Calculated properties

When Al_Si in rhombohedral zinc silicon nitride (space group R3m) ((0001) biaxial strain ε∥ = -1.6% (ordered-cell indexing), 1 of 7 sublattice sites) is calculated with DFT-PBE, the substitution energy is -0.81 eV. When tetragonal TaNSe (space group P4/nmm) is calculated with DFT-r2SCAN, the elastic constant C33 is 228.8 GPa, the elastic constant C44 is 59.78 GPa, the Poisson's ratio (Hill average) is 0.343, the longitudinal speed of sound in a polycrystal is 5.045 km/s, the transverse speed of sound in a polycrystal is 2.465 km/s and the elastic Debye temperature is 342.5 K. We ran DFT-PBEsol on a trigonal InGaAlAs₃(112̄0) slab (space group P3m1) (6.2 Å slab) and found that its ionization energy is 5.13 eV. We ran DFT-PBE on monoclinic ordered Ga₀.₈Al₀.₂P₀.₂Sb₀.₈ (space group Cm) and found that its lattice constant a is 14.23 Å, its lattice constant b is 4.306 Å and its lattice constant c is 10.52 Å. We ran DFT-PBEsol on the (110) surface of Heusler Co2MnSi (space group Fm-3m) (3.9 Å film) and found that its magnetic moment is 1.12 μB per atom. When V substituting for Ti in anti-CdI2-type Ti2O (space group P-3m1) (25% V) is calculated with DFT-PBE, the density of states within about 0.4 eV of the Fermi level is 0.601 states/eV per atom. We ran DFT-PBEsol on neutral V_Li in layered LiTiO₂ (28-atom host supercell, chemical potentials taken from the elemental phases) and found that its formation energy is 1.56 eV. When a rhombohedral Al₂NP(112̄0) slab (space group R3m) (10.3 Å slab) is calculated with DFT-PBE, the calculated band gap is 0.80 eV. When a tetragonal molybdenum monoboride(110) slab (space group I4₁/amd) (4.4 Å slab) is calculated with DFT-PBEsol, the mean distance to the nearest neighbour is 2.019 Å, the distance between the film's outermost nuclei is 2.680 Å and the shortest distance between two atoms is 1.770 Å. We ran PBE+D3(BJ) on an atomically thin sheet of monoclinic SrBi₂O₄ (space group C2/m) (1 ML) and found that its electron affinity is 1.67 eV. When a face-centered cubic cobalt(110) slab (5.0 Å slab) is calculated with DFT-PBE, the magnetic moment is 1.73 μB per atom. We ran DFT-PBEsol on orthorhombic NaLaZr₂O₆ (space group Imm2) (remark: doubtful) and found that its hole mass (harmonic mean over directions) is 1.891 m_e. We ran DFT-r2SCAN on trigonal Hf₂Zr₃NbN₆ (space group P3m1) and found that its density of states within about 0.4 eV of the Fermi level is 0.268 states/eV per atom. We ran r²SCAN+rVV10 on a neutral O vacancy (site 1 of 2) in anhydrite (CaSO4) (space group Cmcm) (48-atom cell, from the pure elements) and found that its formation energy is 3.33 eV. We ran DFT-HSE06 on a neutral S-on-Se antisite in Pb2Sn2S3Se (space group P1) (32-atom cell) (remark: doubtful: the step to a band edge, which was taken from another method's bands, may not hold here) and found that its calculated gap between filled and empty levels is 0.000 eV. When a monoclinic ordered Mg₀.₂₅Cd₀.₅Zn₀.₂₅Te(010) slab (space group Cm) (6.9 Å slab) is calculated with PW91, the ionization energy is 5.41 eV. When an atomically thin sheet of bulk Janus 3R-MoSSe (1 ML) is calculated with DFT-HSE06 (remark: doubtful), the ionization energy is 6.44 eV. When Pt (space group Fm-3m) is calculated with optB88-vdW, the bulk modulus is 245 GPa. As measured, it has a bulk modulus of 278.3 GPa (298 K, isothermal). When a delta1-molybdenum mononitride(112̄0) slab (7.2 Å slab) is calculated with DFT-PBE, the surface energy is 1.90 J/m². When a monoclinic ordered Ga₀.₇₅Al₀.₂₅As₀.₅P₀.₅(010) slab (space group Cm) (5.9 Å slab) is calculated with DFT-PBEsol, the electron affinity is 5.04 eV. When a rhombohedral ordered Ba₂Hg₀.₅Cd₀.₅Sn(101̄0) slab (space group R3̄m) (8.7 Å slab) is calculated with HSE06+D3(BJ)-ATM, the work function is 2.71 eV. When a CsCl-type rubidium iodide(110) slab (space group Pm3̄m) (9.2 Å slab) is calculated with PBEsol+D3, the ionization energy is 4.71 eV. In experiments on RbI (Fm-3m), the ionisation energy is 7.3 eV (photoemission threshold). We ran DFT-r2SCAN on monoclinic Ta₂NbVO₁₀ (space group Pm) and found that its density is 4.822 g/cm³, its mean distance to the nearest neighbour is 1.816 Å, its lattice constant a is 5.438 Å, its lattice constant b is 3.492 Å, its lattice constant c is 12.07 Å and its β of the conventional cell is 91.19 °. When Si_Ga in triclinic ordered Ga₀.₂₅Al₀.₇₅As (space group P1) (site fraction 1/4) is calculated with PBE+D3(BJ) (remark: doubtful: it includes the strain energy of another functional's geometry), the substitution energy is 1.53 eV. When Cl_O in LiTi₂O₄ spinel (Cl doping level: 12.5%) is calculated with DFT-r2SCAN, the lattice constant a is 8.588 Å, the mean distance from the doped site to its 4 nearest neighbours is 2.424 Å and the change in volume per atom is 7.434 %. We ran HSE06@PBE on neutral V_O in rhombohedral KPd₂O₃ (space group R3̄m) (calculated in a cell of 24 atoms) and found that its calculated widest gap near the Fermi level is 0.915 eV and its calculated gap between filled and empty levels is 0.915 eV. When a neutral Te vacancy (site 6 of 6) in Bi5SbTe6 (space group P3m1) (36-atom cell) is calculated with HSE03 (remark: doubtful: the step to a band edge, which was taken from another method's bands, may not hold here), the calculated gap between filled and empty levels is 0.100 eV. We ran DFT-PBEsol on a hcp copper(0001) slab (16.6 Å slab) and found that its surface energy is 1.60 J/m². Measurements on Cu (Fm-3m) find a mean surface energy of 1.65 J/m² (solid-vapour). When zinc blende cadmium selenide is calculated with GLLB-SC, the calculated band gap is 1.44 eV. Measurements on it find a band gap of 1.7 eV (sphalerite, 300 K, direct). We ran DFT-PBE on a neutral Si-on-Ge antisite in GeSi11 (space group P3m1) (48-atom cell, Si-rich) (remark: doubtful: it includes the strain energy of another functional's geometry) and found that its formation energy is 0.26 eV. We ran DFT-PBEsol on a neutral Co vacancy in Na2MnCoAs2 (space group P-4m2) (24-atom cell, from the pure elements) (remark: doubtful) and found that its formation energy is 0.89 eV. We ran rev-vdW-DF2 on an orthorhombic TiNbGe₂Si₂(110) slab (space group F222) (4.2 Å slab) and found that its work function is 4.72 eV.